pristine Co(0001) compared to a-SiO2 with a surface OH density of 4.1 per nm², initial uptake of dicobalt hexacarbonyl tert-butylacetylene with no inhibitor, partial pressure of the precursor: 10 Pa / transition-state theory on optB88-vdW//r2SCAN+rVV10 (no better than guessing on published processes) (remark: r2SCAN+rVV10 missed its lab check on sticking probabilities; first steps on ideal surfaces, not a film's selectivity; one patch of a glass that a learned potential made; the slab has a lower form; this approach missed its lab check on selectivity; uptake on Co(0001) may be too high; uptake on SiO2 is rough) / lg of the substrate-to-substrate uptake rate ratio, Co(0001) divided by SiO2, T = 150 °C 8.5 / lg of the substrate-to-substrate uptake rate ratio, Co(0001) divided by SiO2, T = 250 °C 7.7 / lg of the substrate-to-substrate uptake rate ratio, Co(0001) divided by SiO2, T = 350 °C 7.2